Simulation summary

formula  symmetry  theory  remark  formation energy [eV/atom]
Na3NbO8  I-42m  DFT-r2SCAN  doubtful: it includes the strain energy of another functional's geometry  -1.5